Calculated properties

crystal; symmetry; system; method; remark; result
amorphous SiO2 with 4.1 OH per nm²; -; etch step (*O)3Si(OH) + HF(g) → (*O)3SiF + H2O(g) (HF replacing OH), at a site where one Si atom starts bonded to O at 1.60, O at 1.63, O at 1.64, O at 1.64 Å, 1.45 nm² cell; transition-state theory on HSE06-D3(BJ)//r2SCAN+rVV10; "r2SCAN+rVV10 missed its lab check on barriers; one patch of a glass that a learned potential made; one site of one small amorphous model; the surface is metastable, as it has a lower form"; "log10 k_ads→TS (s⁻¹) at 25 °C, adsorbed state as reactant -9.8; log10 k_ads→TS (s⁻¹) at 250 °C, adsorbed state as reactant -0.4; log10 k_ads→TS (s⁻¹) at 600 °C, adsorbed state as reactant 4.7"
hafnium(IV) oxide (HfO₂); Pca2₁; nearest-neighbor Sc_Hf–C_O pair, net charge +2, oxygen site of coordination number 3, defect symmetry C1; PBEsol at r2SCAN's lattice; -; interatomic distance d_C–O from the defect C, averaged over 2 adjacent O atoms 1.398 Å